Calculated properties

We ran r2SCAN+rVV10 on the reaction Al* + F* + SiCl4(g) → AlCl* + SiFCl3(g) at a top Al atom (originally bonded to 2 O and 2 F) on amorphous Al₂O₃ with 7.2 F/nm² (1.11 nm² cell) (remark: not checked against measurements; one patch of a glass that a learned potential made; the surface is metastable, as it has a lower form) and found that its reaction energy of the ligand's uptake is -0.31 eV.